Computed values

Q: What does r2SCAN give for Rh$_{2}$PtNiAl$_{4}$ (R$\bar{3}$m) (under +1.5% shear between [1$\bar{1}$00] and [0001])?
A: The minimum optical phonon frequency ω$_{min}$ at the Γ point (imaginary modes negative) is 101.3 cm-1.

Q: What does rev-vdW-DF2 give for Sn$_{5}$SSe$_{2}$Te$_{2}$ (I4mm)?
A: The formation energy is -0.40 eV atom⁻¹.

Task: estimate the r2SCAN-L result for MgHfAu$_{2}$Si$_{2}$ (P$\bar{6}$m2).
Answer: density of states within about 0.2 eV of the Fermi energy 0.243 states/eV per atom

Q: What does PBEsol give for Hf$_{3}$Pb (Cmcm) (remark: without LO-TO splitting)?
A: The top zone-centre optical mode is 145 cm-1.

Task: estimate the PBEsol result for CuAlS$_{2}$ (copper aluminium disulphide) (P$\bar{4}$m2).
Answer: G$_{Hill}$ 34.77 GPa, modulus of elasticity (Hill average) 92.61 GPa, elastic stiffness coefficient c$_{11}$ 154.0 GPa, elastic stiffness coefficient c$_{12}$ 50.98 GPa and elastic stiffness coefficient c$_{13}$ 75.13 GPa

Task: estimate the HSE06 result for MgHgSn$_{2}$As$_{3}$P (P1) (under biaxial strain of +0.75% in the (001) plane).
Answer: calculated bandgap 0.62 eV

Task: estimate the PBEsol+DMFT result for NbGa (Cmcm).
Answer: highest long-lived on-site d-electron moment in the paramagnetic (PM) phase 0.031 μ_B, largest equal-time local magnetic moment of any d shell 1.735 μ_B and quasiparticle mass renormalization 1.109

Task: estimate the sX-LDA result for As3BN4 (P-43m) (on the lattice of In3BN4).
Answer: calculated bandgap 0.00 eV